Computed values

At the r²SCAN+rVV10 level, a surface Cu atom (bonded to H and 8 Cu, and to Si of the adsorbate; 0.1 Å above the adsorbate-free surface's top heavy atom; one of 2 alike) beside intact adsorbed SiH4 on pristine copper (100) substrate (adsorbate coverage of 0.99 per nm²) (remark: at best metastable, as a reacted form is lower) shows a bond length Cu-H of 1.61 Å, a shortest bond length Cu-Cu of 2.51 Å, a longest bond length Cu-Cu of 2.56 Å and a bond length Cu-Si (to the adsorbate) of 2.35 Å.